Calculated properties

Task: estimate the HSE06 result for Mn substituting for Al in Co2AlSi2 (space group P-3m1) (1 in 6).
Answer: density of states within about 0.4 eV of the Fermi level 0.237 states/eV per atom, spin polarisation near the Fermi level -8.71 %, net spin moment of the cell 4.277 μB and largest spin moment on one atom 3.807 μB

Q: What does PBEsol+DMFT give for Ir3NiZr2 (space group R-3m, rhombohedral)?
A: The largest lasting moment of a d shell in the paramagnet is 0.087 μB, the largest instantaneous moment of a d shell is 1.064 μB and the mass enhancement of the quasiparticles is 1.078.

Task: estimate the MACE-MPA-0 (machine-learned potential) result for a (100) slab of Pd4PtTa2 (space group C2/m, monoclinic) (8.9 Å thick film).
Answer: surface energy 2.02 J/m²

Q: What does r²SCAN+SOC give for LaSc2Al3 (space group P4/mmm)?
A: The formation energy is -0.45 eV per atom.

Q: What does HSE06 give for a (10-10) slab of Ca2HfIr3 (space group P6_3/mmc, hexagonal) (9.8 Å thick film) (remark: doubtful: it includes the strain energy of another functional's geometry)?
A: The surface energy is 1.40 J/m².

Task: estimate the mBEEF result for a neutral Fe-on-Ge antisite in Mn4FeGe3 (space group P-31m) (32-atom cell, from the pure elements) (remark: doubtful: it includes the strain energy of another functional's geometry).
Answer: formation energy 0.97 eV

Q: What does PBEsol+D3(BJ) give for a two-dimensional crystal of Bi2Sb4Se4Te5 (space group Cm, monoclinic) (thickness 1 layer) (remark: doubtful)?
A: The ionization energy is 4.93 eV.

Task: estimate the HSE12s result for NbNi2Pt6 (space group C2/m, monoclinic).
Answer: density of states within about 0.2 eV of the Fermi level 0.667 states/eV per atom

Task: estimate the PBEsol result for a neutral N self-interstitial in AlGaIn4N6 (space group P3, trigonal) (36-atom cell, μ_i = μ_i(pure element)).
Answer: formation energy 3.11 eV

Task: estimate the HSE06 result for a neutral Pt monovacancy (site 3 of 3) in In2Pt5Rh (space group Pbam, orthorhombic) (32-atom cell, μ_i = μ_i(pure element)) (remark: doubtful: it includes the strain energy of another functional's geometry).
Answer: formation energy 1.53 eV

Task: estimate the HSE12 result for a (001) slab of YAP (yttrium monoaluminate) (10.3 Å thick film).
Answer: electron affinity 1.82 eV

Q: What does r2SCAN give for N replacing C (site 1 of 4) in C8Nb3Ta5 (space group R-3m, rhombohedral) (12.5% N doping)?
A: The density of states within about 0.4 eV of the Fermi level is 0.322 states/eV per atom.